Calculated properties

Compound, System, Theory, Hirshfeld charge on the Nb atom [e], Least positive Hirshfeld charge on one F atom [e], Most positive Hirshfeld charge on one F atom [e], Hirshfeld charge on the Cl atom [e], Hirshfeld spin population on the Nb atom, Lowest Hirshfeld spin population on one F atom
gaseous NbF4Cl⁺, "doublet, cation of: chlorotetrafluoroniobium", ωB97X-D3(BJ), 1.28, -0.15, -0.12, 0.28, 0.01, 0.00